Calculated properties

formula  space group  case  method  remark  result
MoO2F2 on Al-precovered Mo(110) (14.3 Al/nm²)  -  lateral cell area: 1.12 nm²  rev-vdW-DF2  this method missed its lab check on clean surfaces; an adsorbed state may be short-lived; it may split as it lands  adsorption energy (negative if bound) -3.26 eV; change in adsorption energy from the clean surface (positive if weaker) 0.80 eV
theta-aluminum(III) oxide  -  oxygen vacancy complexed with a gallium-on-aluminum substitution (V_O–Ga_Al), charge +1, spin 1/2, on the Al site with 4 O at a mean 1.77 Å and the O site with 3 Al at a mean 1.83 Å, about Cs symmetry, nucleus: O with 1 Ga at 1.87 Å and 3 Al at 1.92 to 1.97 Å, 1.87 Å from the atom with the most spin  HSE06  this charge is never the stable one  net p spin on the atom (in its PAW sphere) 0.028 electrons
c-elemental silicon  -  oxygen at an interstitial site complexed with aluminum at a substitutional site (O_i–Al_Si), total magnetic moment 0 μB for q = +1 and 1 μB for q = 0  HSE06  one charge is never the lowest (negative U); one vibration describes it poorly; such barriers missed their lab check, and real ones can be far lower  classical capture barrier from the configuration-coordinate curves (hole capture at charge 0) 0.27 eV
aqueous acid attack by H3O⁺ on cluster-modeled InP (In(OH)2(H2O)-PH2) with hydrolytic In-P bond rupture  -  hydrolytic pathway, 1 M etchant, 3 added explicit waters  PBE0-D3(BJ)/SMD//B3LYP-D4  this method missed its lab check; the change with temperature is unreliable; the metal has fewer neighbors than in many solids, so may react far more easily than its film; the metal may hold too few waters; ωB97M-V's barriers on metals are below measured ones  log10 of the Eyring rate per bond in s⁻¹ (80 °C, 1 mol/L of etchant) 1.6; log10 of the Eyring rate per bond in s⁻¹ (160 °C, 1 mol/L of etchant) 3.8
isolated Ta adatom at the A-type step (square microfacet) of Pd(111)  -  -  transition-state theory on r2SCAN+rVV10 with PBEsol's prefactor  this method missed its lab check on barriers; the adatom is metastable, as it's lower once it enters or rearranges the surface; the slab's magnetism may be an artefact  rate per path of hopping along the step's foot (25 °C) 0.0074 s⁻¹; rate per path of hopping along the step's foot (100 °C) 6.4 s⁻¹; rate per path of hopping along the step's foot (250 °C) 14000 s⁻¹; rate per path of hopping along the step's foot (400 °C) 1e+06 s⁻¹
hafnium zirconate (HfZrO4)  Pc, monoclinic  hydrogen at an interstitial site complexed with a tantalum-on-hafnium substitution (H_i–Ta_Hf), overall spin moment 1 μB when the defect charge is -1, 0 μB when it is -2, metastable arrangement when it is -2  HSE06  a lower electronic state was found; such values missed their lab check  relaxation energy (charge -1, from the geometry of charge -2) 1.28 eV; Huang Rhys factor (charge -1, from the geometry of charge -2) 55; effective phonon energy (charge -1, along the -1/-2 configuration coordinate) 19 meV; relaxation energy (charge -2, from the geometry of charge -1) 1.05 eV; Huang Rhys factor (charge -2, from the geometry of charge -1) 38; effective phonon energy (charge -2, along the -1/-2 configuration coordinate) 22 meV
intermediate of the gas-phase ligand exchange ScCp2Cl + Zn(C2H5)2 → Sc(C2H5)Cp2 + Zn(C2H5)Cl  -  on the singlet surface but off the reaction path, with the old bonds as well as the new  ωB97X-D3(BJ)  -  Zn-Cl distance (bond that the reaction forms) 2.39 Å; Zn-Cl Mayer bond order (bond that the reaction forms) 0.42
amorphous SiO2 with a surface OH density of 4.1 nm⁻²  -  reaction O-H* + O-Al(OMe)2* → (O)2Al(OMe)* + MeOH (later ligand exchange; following O-H* + Al(OMe)3 → O-Al(OMe)2* + MeOH; the grafted Al is bonded to one O and one OH of the surface), lateral cell size 1.45 nm²  r2SCAN+rVV10  one patch of a glass that a learned potential made  highest occupied level of the slab (before the step, relative to vacuum) -6.61 eV; lowest unoccupied level of the slab (before the step, relative to vacuum) -1.88 eV; change in the cell's outward dipole (at the transition state, from the surface before the step) 0.14 e Å
Zn at the metal/ceramic-type coincidence boundary joining Ir(111) to the Si-terminated (111) face of 3C-SiC  -  most open Ir site substituted (one solute per 0.77 nm²), 4:3 commensurate cells, misorientation 30°, SiC strains 1.9% and 1.9%  r2SCAN  not checked against measurements; an idealized interface, with no sites tried inside the SiC  segregation energy from a substitutional site in bulk Ir (negative if bound) -0.50 eV
elementary step CH3OH* → CH3O* + H* on PF3-covered Ir(111) with 2.9 preadsorbed PF3 per nm²  -  lateral cell area: 1.03 nm²  harmonic transition-state theory on r2SCAN+rVV10//rev-vdW-DF2  the same calculation in rev-vdW-DF2 missed its lab check on clean surfaces' barriers  log10 of the forward rate constant in s⁻¹ (200 °C) 5.6; log10 of the forward rate constant in s⁻¹ (300 °C) 6.7; log10 of the forward rate constant in s⁻¹ (400 °C) 7.5; log10 of the backward rate constant in s⁻¹ (300 °C, per site at unit coverages) 7.6
reaction Ti(N(CH3)2)2Cl2* → Ti(CH3NCH2)(N(CH3)2)Cl2* + H* on Si/Ti-terminated C54-TiSi2(131) (axes a < b < c)  -  -  harmonic transition-state theory on r2SCAN+rVV10//rev-vdW-DF2  the same calculation in rev-vdW-DF2 missed its lab check on barriers; the barrier may be too low, as DFT didn't follow the whole path; it probably has a faster way to split  log10 of the forward rate constant in s⁻¹ (200 °C) 3.3; log10 of the forward rate constant in s⁻¹ (300 °C) 5.2; log10 of the forward rate constant in s⁻¹ (400 °C) 6.5; log10 of the backward rate constant in s⁻¹ (300 °C, per site at unit coverages) 3.6; log10 of the reaction probability per collision from the gas (300 °C) 0.0
baddeleyite-type hafnium(IV) oxide  -  zirconium-on-hafnium substitution complexed with a scandium-on-hafnium substitution (Zr_Hf–Sc_Hf), charge 0, spin 1/2, about C1 symmetry, nucleus: Zr with 7 O at 2.02 to 2.28 Å, part of the defect, 3.77 Å from the atom with the most spin  r2SCAN on HSE06 geometries  -  quadrupole coupling eQVzz/h of ⁹¹Zr -23.3 MHz; net spin on the atom (in its Voronoi cell) -0.002 electrons
aqueous Si-N scission with F⁻ as the etching species (SiF3-NHCH3 cluster for SiCN)  -  with 3 extra explicit water molecules and 1 M etchant, via an associative route  ωB97M-V/SMD//B3LYP-D4  this method missed its lab check; the change with temperature is unreliable; ωB97M-V's Si-N barriers are far below those from measured etch rates  Gibbs energy barrier at 80 °C (largest rise from the reactants or any minimum reached first) 42.8 kJ/mol; log10 of the Eyring rate per bond in s⁻¹ (80 °C, 1 mol/L of etchant) 6.5
bare Ru(10-10)  -  ordered monolayer of the carboxylic acid C5H10O2 (R-COOH → RCOO* + ½ H2, R = butyl), 4.36 molecules per nm², 1 per cell  optB88-vdW on rev-vdW-DF2 geometries  not checked against measurements; noisy by about 0.05 eV  work function of the uncoated surface 5.05 eV
gaseous SeHMe  -  name: hydrido(methyl)selenium  G0W0@ωB97X-D3(BJ)//ωB97X-D3(BJ)  not checked against measurements  binding energy of occupied level 5 (counted from the highest, with levels of like energy grouped) 20.9 eV; binding energy of occupied level 6 (counted from the highest, with levels of like energy grouped) 24.1 eV
gas-phase dissociative electron attachment e⁻ + Se(NH2)(OtBu) → Se(OtBu) + NH2⁻  -  -  PBE0-D3(BJ)//ωB97X-D3(BJ)  not checked against measurements  thermochemical threshold energy at 0 K 1.97 eV
clean AlN(10-10) surface  -  ordered monolayer of the phosphonic acid C6H7O3P (R-PO(OH)2 → RPO3H* + H*, R = phenyl, H* on a surface anion), 4.32 × 10¹⁴ molecules/cm², 2 per cell  rev-vdW-DF2  not checked against measurements; protons moved, so the layer isn't quite the equation's product; the molecules pull a cation off the surface, and may etch it  reaction energy per molecule (from the uncoated surface and the gas, negative if favourable) -5.86 eV; reaction energy per area (from the uncoated surface and the gas, negative if favourable) -25.3 eV/nm²
single Se adatom on a freestanding 1T-ZrSe2 monolayer  -  -  dielectric-dependent range-separated hybrid r2SCAN  a charge is only barely stable; such values missed their lab check  transition level above valence band (+2/0) 0.12 eV; transition level below conduction band (+2/0) 1.70 eV; transition level relative to the vacuum level (+2/0) -6.37 eV
acid hydrolysis of the Si–Br bond in Si(SiH3)3–Br (a cluster model of halogen-etched silicon) by H3O⁺ in aqueous solution  -  no additional explicit waters, 1 M etchant, direct pathway without adduct formation  LC-ωPBE-D3(BJ)/SMD//B3LYP-D4  this method missed its lab check; with so few waters the barrier may be far off  Gibbs energy barrier at 25 °C (largest rise from the reactants or any minimum reached first) 207.3 kJ/mol; log10 of the Eyring rate per bond in s⁻¹ (25 °C, 1 mol/L of etchant) -23.5
clean GaN(10-10) surface  -  ordered monolayer of the carboxylic acid C13H26O2 (R-COOH → RCOO* + H*, R = dodecyl, H* on a surface anion), 3.04 × 10¹⁴ molecules/cm², 1 per cell  BEEF-vdW on rev-vdW-DF2 geometries  not checked against measurements  reaction energy per molecule (from the uncoated surface and the gas, negative if favourable) -3.94 eV
amorphous GaZnO_x (Ga/Zn = 2/1)  -  O atom (neighbours Ga at 1.81 Å (which has 4 O), Zn at 1.91 Å (4 O), Zn at 1.94 Å (4 O)), melt-quench model no. 1, without defects, 1 eV smearing, energy calibration from the experimental ZnO peak position  LAK with a full core hole on r2SCAN geometries  such values missed their lab check; a learned potential made the glass  onset of the O K-edge absorption (where the cross-section reaches 0.25 Mb) 532.30 eV; centroid of the O K-edge absorption (over 528 to 548 eV) 538.61 eV; peak energy of the O K-edge absorption (1st of 3 peaks) 534.7 eV; peak energy of the O K-edge absorption (2nd of 3 peaks) 536.8 eV; peak energy of the O K-edge absorption (3rd of 3 peaks) 545.9 eV
gaseous AlMe(SiH3)  -  name: methyl(silyl)aluminium  binary-encounter-Bethe (BEB) theory on G0W0 levels//ωB97X-D3(BJ)  this method missed its lab check  peak total electron-impact ionization cross section 12.2 Å²
SiH3Cl adsorbed on Ni/Si-terminated NiSi(111) precovered with 1.9 (Cp) per nm²  -  1.54 nm² cell  rev-vdW-DF2  an adsorbed state may be short-lived  shortest bond from adsorbate Si to surface Ni 2.35 Å; shortest bond from adsorbate Si to surface Si 2.67 Å; shortest bond from adsorbate H to surface Ni 1.52 Å; longest Si-H bond length within the adsorbate 1.84 Å
gaseous Rh(CH2CHCHCH2)I  -  -  ωB97X-D3(BJ)  -  dipole moment 5.59 D